| formula | space group | case | functional | remark | result |
|---|---|---|---|---|---|
| zincblende ZnS | F-43m, cubic | Hf incorporated on the Zn sublattice (HfZn) | r2SCAN | - | r_min(Hf–S), charge state q = 0 2.46 Å; displacement of Hf from the lattice site in charge state 0 0.02 Å |
| amorphous In-Ga oxide (In:Ga = 1:5) | - | O atom (bonded to 3 Ga; 2.72 Å from the defect) at an O vacancy holding one H (charge +1; as H on metal; the missing O was bonded to 1 In and 2 Ga; nearest metals Ga at 1.7 Å, In at 2.2 Å, Ga at 2.8 Å, Ga at 3.0 Å and Ga at 3.3 Å) | r2SCAN | not checked against measurements; a learned potential made the glass; includes a lasting rearrangement of the glass; without the cell's charged background, about 0.2 eV higher per unit of positive charge; with the core hole its sign may differ | O 1s BE shift (initial state only) vs. mean O BE of the defect-free film 0.28 eV; O 1s binding energy shift without final-state effects, relative to the same atom in the absence of the defect -0.03 eV |
| In-Ga-Zn oxide (amorphous, 4:1:1 metal atomic ratio) | - | O atom (bonded to 4 In at 2.23 to 2.31 Å), defect-free, quenched sample 7 | HSE06 on r2SCAN geometries | such values missed their lab check; a learned potential made the glass | C_Q (e²qQ/h) of ¹⁷O -2.10 MHz |
| initially bare InP(110), after adsorbing 10.9 Cl per nm² | - | reaction HCl(g) → Cl(surface) + 1/2 H2(g), 1.47 nm² cell | rev-vdW-DF2//r2SCAN+rVV10 | r2SCAN+rVV10 missed its lab check on metals; a rebuilt layer, which a real surface needn't reach | mean reaction energy between zero coverage and this coverage -0.75 eV |
| pristine (001) facet of C54-type TiSi2 | - | P atom (bonded to 2 Si and 2 Ti of the surface) of reacted PCl3 (split into P (on Si and Ti) and 3 × Cl (on Ti)), coverage 0.64 per nm² | RPBE ΔSCF on r2SCAN+rVV10 geometries | not checked against measurements; the thin slab distorts; the surface is metastable, as it has a lower form; other products may be lower | P 2p3/2 BE shift from P with 3 bonded Cl neighbors in PCl3 vapor (WF of the adsorbate-free surface added) -7.48 eV |
| OH-terminated α-cristobalite SiO2(101) with 4.9 single Si-OH groups per nm² | - | band of the C-O stretch of CO bonded to Ru (the lower in wavenumber of 2 such; one mode per cell) at the reacting site after the step Ru(chd)(CO)3 → Ru(chd)(CO)2* + CO (chd = 1,3-cyclohexadiene), 1.6 nm² cell | PBEsol | such values missed their lab check in r2SCAN+rVV10; the product may have lower forms | ν̃_harm 1884 cm^-1 |
| amorphous Ga-Zn-O with Ga:Zn = 5:1 | - | H atom (neighbours Ga at 1.74 Å (which has 4 O), Ga at 1.78 Å (4 O); nearest O at 2.43 and 2.44 Å) at an O vacancy holding one H (charge +1; as H on metal; the missing O was bonded to 3 Ga; nearest metals Ga at 1.8 Å, Ga at 1.8 Å, Ga at 2.0 Å, Zn at 2.9 Å and Ga at 3.0 Å) | HSE06 on r2SCAN geometries | such values missed their lab check, which had only other elements; a learned potential made the glass | ²H QCC (C_Q) 0.072 MHz; quadrupole asymmetry parameter η 0.02 |
| cubic Y2O3 | - | Ge–F defect pair (GeY–FO), charge -2, on the Y site with 6 O at 2.25 to 2.33 Å, atom: Y with 5 O at 2.19 to 2.38 Å and 1 F at 2.20 Å, 2.2 Å from the defect | r2SCAN ΔSCF | such values missed their lab check, which had only other elements | yttrium 3d core-electron binding energy minus its value at the same site in the defect-free lattice -0.55 eV; Y 3d core-level binding energy shift relative to the average over Y sites in the perfect crystal -0.47 eV; initial-state term of ΔE_B(Y 3d) (defective minus perfect crystal, same site) -0.41 eV; final-state contribution to the Y 3d core-level shift relative to the same site in the perfect crystal -0.14 eV |
| C on Si sites at the coincidence-matched bcc Ta(110)/B20 CoSi(001) interface | - | substituting on the most open Si site, one solute atom per 1.15 nm², matched at 6:15 surface cells, rotated by 1°, Ta strained by 2.7% and -3.2% | r2SCAN | not checked against measurements; an idealized interface, with no sites tried inside the Ta; r2SCAN probably overstates its magnetism; a lower structure may exist; a lower, rearranged form isn't counted; may not be fully relaxed; the host has moments that may be an artifact; the interface was relaxed in a higher electronic state; the solute relaxes over 1 Å off that site | impurity segregation energy with respect to a substitutional lattice site in bulk CoSi (negative if bound) -1.71 eV |
| gas-phase oxidative addition Ru(chd)(CO)2 + PH3 → RuH(PH2)(chd)(CO)2 | - | chd: 1,3-cyclohexadiene | PW6B95-D3(BJ)//ωB97X-D3(BJ) | the same calculation in ωB97M-V missed its lab check on activation energies | TS enthalpy at 298 K relative to separated reactants (singlet pathway, step 2 of 2) -44.8 kJ mol⁻¹ |
| interstitial H in amorphous In-Nb-O with an In/Nb atomic ratio of 5/1 | - | charge -1, as a hydroxyl whose O is bonded to In at 2.17 Å, In at 2.18 Å, with the next O 2.28 Å from H | r2SCAN | a learned potential made the glass; this method's wavenumbers just missed their lab check | harmonic O-H stretching frequency 3713 cm^-1; interatomic distance of the O–H bond 0.966 Å; QTAIM charge of H 0.57 e |
| Ti(OiPr)4 adsorbed on chlorinated monoclinic HfO2(-111), with 2.3 terminal Cl and 6.9 bridging Cl per nm² | - | coverage 0.57 per nm², intact | r2SCAN+rVV10 | not checked against measurements | E_ad (negative values indicate attraction to the surface) -0.98 eV |
| MoSi2 | I4/mmm | Si on Mo's site paired with one Mo vacancy | PBEsol | the same calculation in r2SCAN missed its lab check on diffusion in compounds; a lower path may exist | migration barrier in the basal plane 4.31 eV; activation energy for basal migration, measured from the lowest-lying metastable configuration on the path 3.95 eV; migration barrier along c 6.53 eV |
| a-Si3N4 with 4.3 NH2/nm² and 4.3 NH/nm² | - | etch step (*N)2SiF2 + HCl(g) → (*N)SiClF2 + *NH (HCl breaking the Si-N back bond; once the site has reacted with 1 HF), at the Si that starts bonded to F at 1.59, F at 1.60, N at 1.71 and N at 1.73 Å, whose 1.71 Å bond breaks, 1.16 nm² cell | RPBE//r2SCAN+rVV10 | r2SCAN+rVV10 missed its lab check on barriers; a higher saddle may lie on the way; its edge-sharing tetrahedra may be unusually reactive; one patch of a glass that a learned potential made; one site of one small amorphous model; the saddle covers only a later part of the step; the saddle covers only part of the step; the saddle may be that of another motion; the surface is metastable, as it has a lower form | reverse barrier 0.88 eV |
| [Cd(C2H4NO2)2(H2O)2]⁰(aq) | - | distorted octahedral, singlet, ligand bound by 2 amine N and 2 carboxyl O; ligand, in any protonation state: glycinate | ωB97M-V/SMD//B3LYP-D4 with no outer waters | - | ε_HOMO -9.736 eV; E(LUMO) (may correspond to a diffuse state) 0.622 eV; implicit-solvent free energy of solvation -290.1 kJ mol⁻¹; molecular electric dipole moment 22.87 D |
| an N vacancy with added OH near the interface of Si3N4 on Si(001) | - | 0.1 Å into the Si from interface 1 | r2SCAN | one site in one model; shallow levels aren't counted; the passivant doesn't stay bonded at the defect | defect charge stable across the Si bandgap 0.00 e |
| In-Ga-Zn oxide (amorphous, 1:3:6 metal atomic ratio) | - | O atom (bonded to 2 Ga and 1 Zn; 2.75 Å from the defect) at interstitial H (charge +1; as a hydroxyl; nearest metals Ga at 2.4 Å, Ga at 2.5 Å, Zn at 2.8 Å, In at 3.4 Å and Zn at 3.5 Å) | r2SCAN | not checked against measurements; a learned potential made the glass; without the cell's charged background, about 0.2 eV higher per unit of positive charge; with the core hole its sign may differ | O 1s BE shift (initial state only) vs. mean O BE of the defect-free film 0.09 eV; O 1s binding energy shift without final-state effects, relative to the same atom in the absence of the defect 0.20 eV |
| TS2, oxidation of Si-Ge by H2O2 in water, cluster Si(GeH3)(OH)F-GeH3 (model of SiGe) | - | 3 further explicit waters, etchant at 1 mol/L, multistep oxidation; at this point: Ge-O forms, Si-Ge breaks, O-O breaks and H transfer | ωB97M-V/SMD//B3LYP-D4 | - | Si(central)–Ge(leaving) Wiberg index 0.66; IAO charge on the central Si atom 1.32 e; leaving Ge atom charge (IAO) 0.19 e |
| 4H-SiC | P63mc | B on Si's site next to F on C's site, 4H polytype, charge +1, spin 1/2, on the hexagonal site of Si and the quasi-cubic site of C, about C1 symmetry, nucleus: Si with 3 C at 1.84 to 1.85 Å, with the most spin | PBEsol on HSE06 geometries | this charge is never the stable one; the isotropic part lacks core polarization | ²⁹Si isotropic hyperfine coupling constant -195 MHz; anisotropic ²⁹Si hyperfine constant b (A∥ = a + 2b) -48.0 MHz |
| the reaction Si2H6* → 2 SiH3* on Si-terminated NiSi2(111) precovered with 7.8 CO per nm² | - | 1.15 nm² cell | r2SCAN+rVV10//rev-vdW-DF2 | the same calculation in rev-vdW-DF2 missed its lab check on clean surfaces' barriers; the layer has a lower arrangement that the search missed; counts from the reactant's rearranged layer; the top may be too high, as its layer is in a higher form than the reactant's; the layer is metastable | saddle-point energy with respect to the gaseous reactant 0.93 eV; E_TS(covered) − E_TS(clean), both relative to the gas phase 0.42 eV |
| Rh in place of one Mo atom 2.4 Å below the Si-terminated Mo3Si(110) surface | - | - | rev-vdW-DF2 | this method missed its lab check on pure metals | substitution energy of Rh for Mo relative to bulk Rh and bulk Mo 0.31 eV; segregation energy E_seg with respect to the same type of site at a depth of 4.1 Å (negative if this site is favoured) -0.28 eV |
| gaseous YMe | - | name: methylyttrium | binary-encounter-Bethe (BEB) theory on G0W0 levels//ωB97X-D3(BJ) | not checked against measurements | total electron ionization cross section at 8 eV 1.61 Å²; total electron ionization cross section at 10 eV 3.05 Å²; total electron ionization cross section at 12 eV 4.35 Å²; total electron ionization cross section at 15 eV 5.95 Å²; total electron ionization cross section at 20 eV 7.94 Å²; total electron ionization cross section at 30 eV 9.80 Å² |
| F-for-Te substitution in a freestanding 2H-phase WTe2 monolayer | - | - | HSE06 | a charge is only barely stable; such values missed their lab check | ε(-/0) − E_v 1.38 eV; E_c − ε(-/0) 0.15 eV; CTL (0/-1) w.r.t. vacuum -3.62 eV |
| wet acid-etch step hydrolysing the Ti-O bond of Ti(OSiH3)2(OH)-OSiH3, a cluster model of Ti silicate, with H3O⁺ in water | - | 3 further explicit waters, etchant at 1 mol/L, hydrolysis | PBE0-D3(BJ)/SMD//B3LYP-D4 | this method missed its lab check; the metal has fewer neighbors than in many solids, so may react far more easily than its film; the metal may hold too few waters; ωB97M-V's barriers on metals are below measured ones; forms with a further bridge, which can be much lower, were left out | ΔG‡ at 25 °C (maximum rise in G from the reactants or any prior minimum) 58.1 kJ mol⁻¹; log10 of the Eyring rate constant per bond (s⁻¹) at 25 °C and 1 M etchant 2.6 |
| trigonal Cu2Al3 | P-3m1, trigonal | O at a vacancy of Cu near Cu on Al's site, replacing one 2d Al atom | r2SCAN + defect scattering theory | not checked against measurements | Δρ_0,avg/c in the dilute limit 32.5 μΩ cm per at.%; a-axis residual resistivity per atomic percent in the dilute limit 30.1 μΩ cm per at.%; c-axis residual resistivity per atomic percent in the dilute limit 37.2 μΩ cm per at.% |
| one Ca atom on free-standing monolayer 1T-HfS2 with one S vacancy in the upper face | - | where it lands from above, in a periodic sheet of 47 atoms | r2SCAN+rVV10 | the spin state depends on the k-mesh | HOMO energy referenced to vacuum at the atom-bearing face -4.20 eV; LUMO energy referenced to vacuum at the atom-bearing face -4.09 eV |
| transition state 2 of the aqueous-phase Si(OH)2F-GeH3 + HF reaction (Si–Ge scission, cluster model of SiGe) | - | 3 further explicit waters, etchant at 1 mol/L, associative path; at this point: Si-Ge breaks | B3LYP-D4/C-PCM | - | Si–Ge distance to the leaving group 3.261 Å; absolute value of the imaginary frequency 107 cm^-1 |
| Cr at the coincidence interface of Mo(110) with β-Si3N4(0001) | - | one solute atom per 1.05 nm², matched at 15:2 surface cells, rotated by 19.5°, Si3N4 strained by 3.6% and 1.5% | PBEsol | not checked against measurements; an idealized interface, with no sites tried inside the Si3N4 | segregation energy at the most stable site, relative to a substitutional site in bulk Mo (negative = favorable segregation) -0.32 eV |
| GaN:Lu (33.3 cat%), layered hexagonal structure with the layers fixed flat | - | clamped to the wurtzite phase's (0001) plane at -1% biaxial strain, one quasi-random Ga32Lu16N48 cell | r2SCAN+rVV10 | - | effective coordination number of gallium 3.1; average bond distance of Ga to its bonded neighbors 1.862 Å; effective coordination number of lutetium 4.0; average bond distance of Lu to its bonded neighbors 2.133 Å; effective coordination number of nitrogen 2.9; average bond distance of N to its bonded neighbors 1.912 Å |
| Al(N(CH3)2)2Cp adsorbed on Al-terminated D023-ZrAl3(110) | - | - | detailed balance with unit sticking on r2SCAN+rVV10//rev-vdW-DF2 | the same calculation in rev-vdW-DF2 missed its lab check on binding energies | base-10 logarithm of the desorption rate constant in s⁻¹ at 200 °C -12.2; base-10 logarithm of the desorption rate constant in s⁻¹ at 300 °C -6.4; base-10 logarithm of the desorption rate constant in s⁻¹ at 400 °C -2.4 |
| amorphous In-Ga oxide (In:Ga = 3:1) | - | O atom (bonded to 2 In and 1 Ga; 3.40 Å from the defect) at an O vacancy (charge +2; the missing O was bonded to 2 In and 1 Ga; nearest metals Ga at 2.0 Å, In at 2.5 Å, In at 3.0 Å, In at 3.2 Å and Ga at 3.4 Å) | r2SCAN | such values missed their lab check; a learned potential made the glass; includes a lasting rearrangement of the glass | C_Q (e²qQ/h) of ¹⁷O 5.53 MHz; quadrupole asymmetry parameter η 0.24 |
| amorphous In-Zn oxide (In:Zn = 1:2) | - | Zn atom (neighbours O at 1.83, 1.92 and 1.93 Å; nearest metal Zn at 2.78 Å; 2.28 Å from the defect) at an O vacancy (charge +2; the missing O was bonded to 1 In and 3 Zn; nearest metals Zn at 2.3 Å, In at 2.4 Å, Zn at 2.8 Å, Zn at 2.9 Å and Zn at 3.0 Å) | LAK on r2SCAN geometries | such values missed their lab check; a learned potential made the glass | QCC C_Q for Zn-67 56.0 MHz; quadrupole asymmetry parameter η 0.40 |